First-principles data

| crystal | space group | system | functional | remark | calculated bandgap [eV] |
|---|---|---|---|---|---|
| V3Mn2Co | P4/mmm | (1 1 0) face, slab thickness = 8.1 Å | GAM | doubtful | 0.00 |
| Fe2Co | P-6m2 | (11-20) face, slab thickness = 6.1 Å | HSEsol | - | 0.00 |
| In2S2Se | R-3m | - | HSEsol | - | 1.10 |
| HfTa2Mn3 | - | (110) film, about 9 Å thick, with Fe for the outermost Mn | HSE06 | - | 0.00 |